First-principles data

formula & system & method & remark & largest N–Zr–N bond angle [deg] \\
\hline
gaseous ZrCl(NH2)3⁻ & doublet, anion of: triamidochlorozirconium & ωB97X-D3(BJ) & the ion is at best metastable & 140 \\